First-principles data

With TPSS, we obtain for F incorporated on the O sublattice (next to 3 Cd and 1 Cu) in copper cadmium zinc oxide CuCdZn2O4 (P3m1, no. 156) (25% F) a density of states within about 0.4 eV of the Fermi energy of 0.245 states/eV per atom, a net spin magnetisation per cell of 0.000 μB and a largest local spin magnetic moment μ_spin of 0.000 μB.